First-principles data

r2SCAN-L run on MoGd2O2 (I4/mmm, tetragonal) finished: magnetic moment = 3.58 μB/atom
DFT-PBEsol run on Mn4Co2SnSi (P-4m2) (remark: doubtful) finished: magnetic moment = 0.75 μB/atom